Computed values

- non-crystalline InGaZnO4, In atom (with a share of the trapped electrons; neighbours O at 2.12, 2.15, 2.26 and 2.29 Å; nearest metal Zn at 2.99 Å; 2.86 Å from the defect) at interstitial H (charge -1; as a hydroxyl; nearest metals Zn at 2.6 Å, Zn at 2.7 Å, In at 2.7 Å, In at 2.9 Å and Zn at 3.4 Å): r2SCAN (remark: not checked against measurements; a learned potential made the glass; it may ionize in a larger cell; metals trap two of the electrons, and in HSE06 such forms are almost never as stable as charge +1; without the cell's charged background, about 0.2 eV higher per unit of positive charge; with the core hole its sign may differ) initial-state indium 1s core-electron binding energy minus its mean value in the film without defects 0.12 eV, In 1s binding energy shift in the initial-state approximation, relative to the same atom without the defect -0.39 eV